First-principles data

MnCuAl₂ intermetallic in P4/mmm, tetragonal was studied in DFT-r2SCAN, where its number of 3d electrons per manganese atom in filled states equals 5.9, its normalized first moment of the occupied Mn 3d projected density of states about E_F equals -2.50 eV, its number of 3d electrons per copper atom in filled states equals 9.7, its normalized first moment of the occupied Cu 3d projected density of states about E_F equals -3.85 eV, its number of 3p electrons per aluminum atom in filled states equals 2.5 and its normalized first moment of the occupied Al 3p projected density of states about E_F equals -4.10 eV.
Within DFT-r2SCAN, Eu₂Pd₂In intermetallic in C2/c, monoclinic is found to have a number of 5d electrons per europium atom in filled states of 1.5, a normalized first moment of the occupied Eu 5d projected density of states about E_F of -2.35 eV, a number of 4f electrons per europium atom in filled states of 6.8, a normalized first moment of the occupied Eu 4f projected density of states about E_F of -0.36 eV, a number of 4d electrons per palladium atom in filled states of 9.3 and a normalized first moment of the occupied Pd 4d projected density of states about E_F of -3.06 eV.
Within DFT-r2SCAN, Zr5Si3Bi in P63/mcm is found to have a number of 4d electrons per zirconium atom in filled states of 3.2, a normalized first moment of the occupied Zr 4d projected density of states about E_F of -1.95 eV, a number of 3p electrons per silicon atom in filled states of 3.0, a normalized first moment of the occupied Si 3p projected density of states about E_F of -2.61 eV, a number of 6s electrons per bismuth atom in filled states of 1.5 and a normalized first moment of the occupied Bi 6s projected density of states about E_F of -12.08 eV.
Within DFT-r2SCAN, Zr₄Sb₂AsP in P3̄m1, trigonal is found to have a number of 4s electrons per arsenic atom in filled states of 1.5, a normalized first moment of the occupied As 4s projected density of states about E_F of -11.98 eV, a number of 4p electrons per arsenic atom in filled states of 3.7, a normalized first moment of the occupied As 4p projected density of states about E_F of -4.06 eV, a number of 3p electrons per phosphorus atom in filled states of 3.7 and a normalized first moment of the occupied P 3p projected density of states about E_F of -4.07 eV.
Within DFT-r2SCAN, Ba₃CaPt intermetallic in P4₁, tetragonal is found to have a number of 5p electrons per barium atom in filled states of 6.0, a normalized first moment of the occupied Ba 5p projected density of states about E_F of -14.47 eV, a number of 5d electrons per platinum atom in filled states of 9.5 and a normalized first moment of the occupied Pt 5d projected density of states about E_F of -3.22 eV.
Pd₈InAl₂ intermetallic in C2/m, monoclinic was studied in DFT-r2SCAN, where its number of 3p electrons per aluminum atom in filled states equals 2.0 and its normalized first moment of the occupied Al 3p projected density of states about E_F equals -4.04 eV.
ScCo₄Zn intermetallic in F4̄3m, cubic was studied in DFT-r2SCAN, where its number of 3d electrons per scandium atom in filled states equals 2.1, its normalized first moment of the occupied Sc 3d projected density of states about E_F equals -2.40 eV, its number of 3d electrons per cobalt atom in filled states equals 7.8, its normalized first moment of the occupied Co 3d projected density of states about E_F equals -2.77 eV, its number of 3d electrons per zinc atom in filled states equals 10 and its normalized first moment of the occupied Zn 3d projected density of states about E_F equals -7.39 eV.
La2Pt3Ga6 in P-62m was studied in DFT-r2SCAN, where its number of 5d electrons per lanthanum atom in filled states equals 2.0, its normalized first moment of the occupied La 5d projected density of states about E_F equals -2.69 eV, its number of 4f electrons per lanthanum atom in filled states equals 0.2, its normalized first moment of the occupied La 4f projected density of states about E_F equals -1.94 eV, its number of 5d electrons per platinum atom in filled states equals 8.9 and its normalized first moment of the occupied Pt 5d projected density of states about E_F equals -3.57 eV.
Mn₃P₂ (manganese phosphide) in C2/m, monoclinic was studied in DFT-r2SCAN, where its number of 3d electrons per manganese atom in filled states equals 5.7, its normalized first moment of the occupied Mn 3d projected density of states about E_F equals -2.92 eV, its number of 3p electrons per phosphorus atom in filled states equals 4.0 and its normalized first moment of the occupied P 3p projected density of states about E_F equals -4.65 eV.
Ni₂SbAs₃ in Pm, monoclinic was studied in DFT-r2SCAN, where its number of 4s electrons per arsenic atom in filled states equals 1.8, its normalized first moment of the occupied As 4s projected density of states about E_F equals -11.18 eV, its number of 4p electrons per arsenic atom in filled states equals 3.5 and its normalized first moment of the occupied As 4p projected density of states about E_F equals -3.67 eV.
Within DFT-r2SCAN, IrZnSn4 in C2/m is found to have a number of 5d electrons per iridium atom in filled states of 8.2, a normalized first moment of the occupied Ir 5d projected density of states about E_F of -3.29 eV, a number of 3d electrons per zinc atom in filled states of 10, a normalized first moment of the occupied Zn 3d projected density of states about E_F of -8.07 eV, a number of 5s electrons per tin atom in filled states of 1.6 and a normalized first moment of the occupied Sn 5s projected density of states about E_F of -7.44 eV.
Within DFT-r2SCAN, Sc₄Rh₂InGa intermetallic in R3̄m, rhombohedral is found to have a number of 3d electrons per scandium atom in filled states of 1.8, a normalized first moment of the occupied Sc 3d projected density of states about E_F of -2.12 eV, a number of 4d electrons per rhodium atom in filled states of 8.4, a normalized first moment of the occupied Rh 4d projected density of states about E_F of -2.61 eV, a number of 5s electrons per indium atom in filled states of 1.2 and a normalized first moment of the occupied In 5s projected density of states about E_F of -6.35 eV.
KAs₄O₆Br in P6/mmm, hexagonal was studied in r2SCAN+rVV10, where its number of 3p electrons per potassium atom in filled states equals 6.0, its centre of gravity of the occupied K 3p states with respect to the top of the valence band equals -12.05 eV, its number of 4s electrons per arsenic atom in filled states equals 1.4, its centre of gravity of the occupied As 4s states with respect to the top of the valence band equals -7.42 eV, its number of 4p electrons per arsenic atom in filled states equals 1.7 and its centre of gravity of the occupied As 4p states with respect to the top of the valence band equals -4.46 eV.
Within DFT-r2SCAN, La₂Rh₃PtP₄ (lanthanum rhodium platinum phosphide) in P4̄m2, tetragonal is found to have a number of 5d electrons per platinum atom in filled states of 8.9, a normalized first moment of the occupied Pt 5d projected density of states about E_F of -4.09 eV, a number of 3p electrons per phosphorus atom in filled states of 3.5 and a normalized first moment of the occupied P 3p projected density of states about E_F of -4.48 eV.
Sr₈Sb₄OF₂ in I4/mmm, tetragonal was studied in r2SCAN+rVV10, where its number of 5s electrons per antimony atom in filled states equals 1.8, its centre of gravity of the occupied Sb 5s states with respect to the top of the valence band equals -8.08 eV, its number of 5p electrons per antimony atom in filled states equals 5.0, its centre of gravity of the occupied Sb 5p states with respect to the top of the valence band equals -1.14 eV, its number of 2p electrons per oxygen atom in filled states equals 5.4 and its centre of gravity of the occupied O 2p states with respect to the top of the valence band equals -3.11 eV.
NaLi₂CuH₄ (sodium lithium copper hydride) in I4̄2m, tetragonal was studied in DFT-r2SCAN, where its number of 3d electrons per copper atom in filled states equals 9.8, its centre of gravity of the occupied Cu 3d states with respect to the top of the valence band equals -2.18 eV, its number of 1s electrons per hydrogen atom in filled states equals 1.5 and its centre of gravity of the occupied H 1s states with respect to the top of the valence band equals -3.84 eV.
MnAu₅Sb (manganese gold antimonide) in P4/mmm, tetragonal was studied in DFT-r2SCAN, where its number of 3d electrons per manganese atom in filled states equals 5.4, its normalized first moment of the occupied Mn 3d projected density of states about E_F equals -3.71 eV, its number of 5d electrons per gold atom in filled states equals 9.7, its normalized first moment of the occupied Au 5d projected density of states about E_F equals -4.68 eV, its number of 5s electrons per antimony atom in filled states equals 1.9 and its normalized first moment of the occupied Sb 5s projected density of states about E_F equals -9.35 eV.
Within r2SCAN+U, CuNiV4O12 in C2 is found to have a number of 2p electrons per oxygen atom in filled states of 4.8 and a centre of gravity of the occupied O 2p states with respect to the top of the valence band of -2.57 eV.
Sc₆C₂PSe₃ in C2/m, monoclinic was studied in DFT-r2SCAN, where its number of 4p electrons per selenium atom in filled states equals 4.8 and its normalized first moment of the occupied Se 4p projected density of states about E_F equals -4.19 eV.
Within r2SCAN+rVV10, Cr2Se2BrCl in Pmm2 is found to have a number of 3p electrons per chlorine atom in filled states of 5.4 and a centre of gravity of the occupied Cl 3p states with respect to the top of the valence band of -3.37 eV.
Within r2SCAN+rVV10, BaCuAgSb₂ (barium copper silver antimonide) in I4̄m2, tetragonal is found to have a number of 5s electrons per antimony atom in filled states of 1.7, a normalized first moment of the occupied Sb 5s projected density of states about E_F of -9.99 eV, a number of 5p electrons per antimony atom in filled states of 4.1 and a normalized first moment of the occupied Sb 5p projected density of states about E_F of -3.36 eV.
Y2SnBi in Cmcm was studied in r2SCAN+rVV10, where its number of 4d electrons per yttrium atom in filled states equals 2.0, its number of 5s electrons per tin atom in filled states equals 1.4, its normalized first moment of the occupied Sn 5s projected density of states about E_F equals -7.55 eV, its number of 5p electrons per tin atom in filled states equals 3.0, its normalized first moment of the occupied Sn 5p projected density of states about E_F equals -2.36 eV and its number of 6s electrons per bismuth atom in filled states equals 1.6.
C20H36N6NiS2 in P-1 was studied in r2SCAN+rVV10, where its number of 2p electrons per carbon atom in filled states equals 2.8, its centre of gravity of the occupied C 2p states with respect to the top of the valence band equals -5.05 eV, its number of 3p electrons per sulfur atom in filled states equals 4.4 and its centre of gravity of the occupied S 3p states with respect to the top of the valence band equals -1.44 eV.
Within DFT-r2SCAN, Mg6IrBi2 in P-62m is found to have a number of 5d electrons per iridium atom in filled states of 8.9, a normalized first moment of the occupied Ir 5d projected density of states about E_F of -2.06 eV, a number of 6s electrons per bismuth atom in filled states of 1.9, a normalized first moment of the occupied Bi 6s projected density of states about E_F of -11.08 eV, a number of 6p electrons per bismuth atom in filled states of 4.7 and a normalized first moment of the occupied Bi 6p projected density of states about E_F of -2.57 eV.